First-principles data

| Crystal | Case | Theory | Remark | ²⁹Si A-tensor principal component of least magnitude [MHz] | Intermediate-magnitude principal value of the ²⁹Si hyperfine tensor [MHz] | Largest-magnitude principal value of the ²⁹Si hyperfine tensor [MHz] |
|---|---|---|---|---|---|---|
| Si | nearest-neighbor $\mathrm{Bi_{Si}}$–$\mathrm{S_{Si}}$ pair, charge 0, spin 1/2, about Cs symmetry, nucleus: Si with 4 Si at 2.35 to 2.37 Å, 3.73 Å from the atom with the most spin, mean of 2 alike | HSE06 hybrid DFT | probably depends on the cell's size; the isotropic part lacks core polarization | -17.7 | -18.9 | -21.1 |